Simulation summary

compound, system, functional, remark, result
"amorphous mixed oxide of indium, gallium and zinc in the atomic proportions 1:4:1", "Zn atom (neighbours O at 1.92, 1.99 and 2.00 Å; H at 1.78 Å; nearest metal In at 2.90 Å; 1.78 Å from the defect) at interstitial H (charge -1; as H on metal; nearest metals Zn at 1.8 Å, In at 1.9 Å, Ga at 2.9 Å, Zn at 2.9 Å and In at 3.1 Å)", LAK on r²SCAN geometries, such values missed their lab check; a learned potential made the glass; usually not the lowest form at this charge, ⁶⁷Zn NQCC (C_Q) 30.7 MHz; η (EFG) 0.28
"amorphous mixed oxide of indium, gallium and zinc in the atomic proportions 1:3:6", "Zn atom (bonded to 4 O; 2.52 Å from the defect) at interstitial H (charge +1; as a hydroxyl; nearest metals Zn at 2.5 Å, Ga at 2.7 Å, In at 2.8 Å, Zn at 3.0 Å and Zn at 3.1 Å)", LAK on r²SCAN geometries, such values missed their lab check; a learned potential made the glass, ⁶⁷Zn NQCC (C_Q) -22.9 MHz
amorphous oxide of Ga and Zn in the atomic ratio 1:2, "Zn atom (neighbours O at 1.99, 2.00 and 2.02 Å; H at 1.61 Å; nearest metal Zn at 2.70 Å; 1.61 Å from the defect) at interstitial H (charge -1; as H on metal; nearest metals Zn at 1.6 Å, Zn at 1.7 Å, Zn at 2.9 Å, Zn at 3.1 Å and Ga at 3.2 Å)", HSE06 on r²SCAN geometries, such values missed their lab check; a learned potential made the glass; usually not the lowest form at this charge, ⁶⁷Zn NQCC (C_Q) 16.4 MHz; η (EFG) 0.76
amorphous In-Zn oxide (In:Zn = 1:5), "Zn atom (bonded to 4 O; 2.57 Å from the defect) at interstitial H (charge +1; as a hydroxyl; nearest metals Zn at 2.4 Å, Zn at 2.6 Å, Zn at 2.6 Å, Zn at 2.8 Å and Zn at 2.9 Å)", LAK on r²SCAN geometries, such values missed their lab check; a learned potential made the glass; includes a lasting rearrangement of the glass, ⁶⁷Zn NQCC (C_Q) -8.7 MHz
amorphous oxide of In and Zn in the atomic ratio 1:2, "Zn atom (bonded to 4 O at 1.92 to 2.07 Å) (the lower in coupling of 2 such), defect-free, quenched sample 4", r2SCAN meta-GGA, such values missed their lab check; a learned potential made the glass, ⁶⁷Zn NQCC (C_Q) -22.2 MHz; η (EFG) 0.50
amorphous oxide of Ga and Zn in the atomic ratio 1:5, "Zn atom (bonded to 4 O; 2.95 Å from the defect) at an O vacancy holding one H (charge -1; as H on metal; the missing O was bonded to 1 Ga and 2 Zn; nearest metals Ga at 1.5 Å, Zn at 1.5 Å, Zn at 1.9 Å, Zn at 3.1 Å and Zn at 3.2 Å)", HSE06 on r²SCAN geometries, "such values missed their lab check; a learned potential made the glass; it may ionize in a larger cell; metals trap two of the electrons, and in HSE06 such forms are almost never as stable as charge +1", ⁶⁷Zn NQCC (C_Q) -32.7 MHz
"amorphous mixed oxide of indium, gallium and zinc in the atomic proportions 2:1:3", "Zn atom (bonded to 4 O; 3.38 Å from the defect) at an O vacancy (charge 0; the missing O was bonded to 1 Ga and 3 Zn; nearest metals Ga at 1.6 Å, Zn at 1.7 Å, Zn at 1.9 Å, Zn at 2.4 Å and Zn at 3.4 Å)", LAK on r²SCAN geometries, such values missed their lab check; a learned potential made the glass, ⁶⁷Zn NQCC (C_Q) 14.6 MHz
"amorphous mixed oxide of indium, gallium and zinc in the atomic proportions 2:1:2", "Zn atom (bonded to 4 O; 3.65 Å from the defect) at an O vacancy (charge +2; the missing O was bonded to 2 In and 1 Ga; nearest metals Ga at 2.0 Å, In at 2.4 Å, In at 2.4 Å, Zn at 3.1 Å and Ga at 3.3 Å)", LAK on r²SCAN geometries, such values missed their lab check; a learned potential made the glass, ⁶⁷Zn NQCC (C_Q) 16.1 MHz
amorphous oxide of Ga and Zn in the atomic ratio 2:1, "Zn atom (bonded to 4 O and 1 H; to 5 O without the defect; 1.78 Å from the defect) at an O vacancy holding two H (charge +2; as one H on metal and a hydroxyl; the missing O was bonded to 2 Ga and 2 Zn; nearest metals Ga at 1.7 Å, Ga at 2.3 Å, Zn at 2.4 Å, Zn at 2.5 Å and Ga at 3.5 Å)", HSE06 on r²SCAN geometries, such values missed their lab check; a learned potential made the glass, ⁶⁷Zn NQCC (C_Q) 12.0 MHz
amorphous oxide of Ga and Zn in the atomic ratio 1:1, "Zn atom (bonded to 4 O; 3.18 Å from the defect) at interstitial H (charge -1; as H on metal; nearest metals Zn at 1.7 Å, Ga at 1.8 Å, Zn at 3.1 Å, Zn at 3.2 Å and Ga at 3.2 Å)", LAK on r²SCAN geometries, "such values missed their lab check; a learned potential made the glass; usually not the lowest form at this charge; the sign means little, as η is near 1", ⁶⁷Zn NQCC (C_Q) 19.9 MHz
amorphous oxide of In and Zn in the atomic ratio 1:3, "Zn atom (bonded to 4 O; 3.65 Å from the defect) at interstitial H (charge -1; as H on metal; nearest metals In at 1.8 Å, Zn at 2.5 Å, Zn at 2.6 Å, Zn at 2.7 Å and Zn at 3.2 Å)", LAK on r²SCAN geometries, such values missed their lab check; a learned potential made the glass; usually not the lowest form at this charge, ⁶⁷Zn NQCC (C_Q) -16.7 MHz
amorphous In-Zn oxide (In:Zn = 2:1), "Zn atom (with a share of the trapped electrons; neighbours O at 1.89, 1.90 and 2.01 Å; nearest metal In at 2.73 Å; 2.32 Å from the defect) at interstitial H (charge -1; as a hydroxyl; nearest metals Zn at 2.3 Å, Zn at 2.4 Å, Zn at 2.7 Å, In at 2.7 Å and In at 3.0 Å)", r2SCAN meta-GGA, "such values missed their lab check; a learned potential made the glass; it may ionize in a larger cell; metals trap two of the electrons, and in HSE06 such forms are almost never as stable as charge +1", ⁶⁷Zn NQCC (C_Q) -30.4 MHz; η (EFG) 0.88
"amorphous mixed oxide of indium, gallium and zinc in the atomic proportions 2:1:1", "Zn atom (neighbours O at 1.96, 2.02, 2.03 and 2.29 Å; H at 1.84 Å; nearest metal Ga at 2.88 Å; 1.77 Å from the defect) at an O vacancy holding one H (charge +1; as H on metal; the missing O was bonded to 1 In, 2 Ga and 1 Zn; nearest metals Ga at 1.8 Å, Zn at 1.8 Å, In at 2.2 Å, Ga at 2.9 Å and In at 3.7 Å)", r2SCAN meta-GGA, such values missed their lab check; a learned potential made the glass, ⁶⁷Zn NQCC (C_Q) 21.3 MHz; η (EFG) 0.65
"amorphous mixed oxide of indium, gallium and zinc in the atomic proportions 5:1:6", "Zn atom (neighbours O at 1.94, 2.00 and 2.01 Å; H at 1.66 Å; nearest metal Zn at 2.95 Å; 1.66 Å from the defect) at interstitial H (charge -1; as H on metal; nearest metals Zn at 1.7 Å, Zn at 1.8 Å, Zn at 2.9 Å, Zn at 2.9 Å and In at 3.1 Å)", HSE06 on r²SCAN geometries, such values missed their lab check; a learned potential made the glass; usually not the lowest form at this charge, ⁶⁷Zn NQCC (C_Q) 9.6 MHz; η (EFG) 0.44
"amorphous mixed oxide of indium, gallium and zinc in the atomic proportions 3:1:1", "Zn atom (bonded to 3 O; 3.36 Å from the defect) at an O vacancy holding one H (charge -1; as H on metal; the missing O was bonded to 2 In and 2 Zn; nearest metals Zn at 1.7 Å, In at 2.2 Å, Zn at 2.3 Å, In at 2.6 Å and Zn at 3.7 Å)", HSE06 on r²SCAN geometries, "such values missed their lab check; a learned potential made the glass; it may ionize in a larger cell; metals trap two of the electrons, and in HSE06 such forms are almost never as stable as charge +1", ⁶⁷Zn NQCC (C_Q) 46.4 MHz
"amorphous mixed oxide of indium, gallium and zinc in the atomic proportions 1:2:1", "Zn atom (bonded to 4 O; 3.72 Å from the defect) at interstitial H (charge +1; as a hydroxyl; nearest metals In at 2.6 Å, Zn at 2.7 Å, In at 2.8 Å, Zn at 2.9 Å and In at 3.0 Å)", HSE06 on r²SCAN geometries, such values missed their lab check; a learned potential made the glass, ⁶⁷Zn NQCC (C_Q) 21.2 MHz
"amorphous mixed oxide of indium, gallium and zinc in the atomic proportions 1:1:4", "Zn atom (bonded to 4 O at 1.99 to 2.08 Å), defect-free, quenched sample 6", HSE06 on r²SCAN geometries, such values missed their lab check; a learned potential made the glass, ⁶⁷Zn NQCC (C_Q) 11.0 MHz
reduced-density amorphous InGaZnO₄ (ρ = 5.53 g cm⁻³), "Zn atom (bonded to 5 O; 3.52 Å from the defect) at an O vacancy holding one H (charge -1; as H on metal; the missing O was bonded to 1 Ga and 2 Zn; nearest metals Zn at 1.2 Å, Zn at 1.8 Å, Ga at 1.9 Å, Zn at 3.3 Å and Ga at 3.8 Å)", LAK on r²SCAN geometries, "such values missed their lab check; a learned potential made the glass; it may ionize in a larger cell; metals trap two of the electrons, and in HSE06 such forms are almost never as stable as charge +1", ⁶⁷Zn NQCC (C_Q) 8.4 MHz
amorphous oxide of Ga and Zn in the atomic ratio 5:1, "Zn atom (bonded to 4 O; 2.22 Å from the defect) at an O vacancy (charge +2; the missing O was bonded to 2 Ga and 1 Zn; nearest metals Zn at 2.2 Å, Ga at 2.4 Å, Ga at 2.9 Å, Zn at 3.3 Å and Ga at 3.3 Å)", r2SCAN meta-GGA, such values missed their lab check; a learned potential made the glass; includes a lasting rearrangement of the glass, ⁶⁷Zn NQCC (C_Q) 17.4 MHz; η (EFG) 0.65
"amorphous mixed oxide of indium, gallium and zinc in the atomic proportions 3:2:1", "Zn atom (bonded to 4 O; 3.04 Å from the defect) at interstitial H (charge -1; as a hydroxyl; nearest metals Ga at 2.5 Å, In at 2.6 Å, Zn at 2.6 Å, Zn at 3.0 Å and In at 3.1 Å)", r2SCAN meta-GGA, "such values missed their lab check; a learned potential made the glass; it may ionize in a larger cell; metals trap two of the electrons, and in HSE06 such forms are almost never as stable as charge +1; includes a lasting rearrangement of the glass", ⁶⁷Zn NQCC (C_Q) 24.9 MHz; η (EFG) 0.89
amorphous In-Ga-Zn oxide (In:Ga:Zn = 1:3:2), "Zn atom (bonded to 4 O at 1.91 to 2.17 Å), defect-free, quenched sample 8", r2SCAN meta-GGA, such values missed their lab check; a learned potential made the glass, ⁶⁷Zn NQCC (C_Q) -25.0 MHz; η (EFG) 0.53